transition-state theory on r2SCAN+rVV10 (no better than guessing on published processes) run on clean W(110) vs. a-Si3N4, σ(NH2) = 4.3 nm⁻², σ(NH) = 4.3 nm⁻², initial uptake of MoOF4 after the inhibitor acetylacetone (enol) (100 Pa; a layer with a one-molecule gap in each cell wherever it stays), precursor at 10 Pa (remark: this method missed its lab check on sticking probabilities; first steps on ideal surfaces, not a film's selectivity; one patch of a glass that a learned potential made; the slab has a lower form; this approach missed its lab check on selectivity; uptake on W(110) may be too high) finished: log10 of the relative uptake rate on W(110) versus Si3N4 at 250 °C = 0.0, log10 of the relative uptake rate on W(110) versus Si3N4 at 400 °C = 0.0, log10 of the relative uptake rate on W(110) versus Si3N4 at 550 °C = 8.0